Computed values

* LiMgPtAs (space group F-43m): DFT-PBEsol frequency of the lowest Γ-point optical mode (negative values denote imaginary frequencies) 58.04 cm^-1
* HgAlSI (space group P3m1): PET-MAD-S 1.6+D3(BJ) (machine-learned potential) frequency of the lowest Γ-point optical mode (negative values denote imaginary frequencies) 17.56 cm^-1
* GeSi7 (space group P-4m2), +1.5% biaxial strain in the (001) plane: DFT-PBEsol frequency of the lowest Γ-point optical mode (negative values denote imaginary frequencies) 102.6 cm^-1, lattice thermal conductivity at room temperature, averaged over x, y and z 53.73 W m⁻¹ K⁻¹, phonon thermal conductivity κph in the plane normal to c at room temperature 61.00 W m⁻¹ K⁻¹, c-axis component of the lattice thermal conductivity tensor at room temperature 39.19 W m⁻¹ K⁻¹, mean phonon thermal conductivity κph at room temperature, excluding phonon-isotope scattering 58.42 W m⁻¹ K⁻¹
* BaMgAg (space group P4/nmm): HISS frequency of the lowest Γ-point optical mode (negative values denote imaginary frequencies) 52.71 cm^-1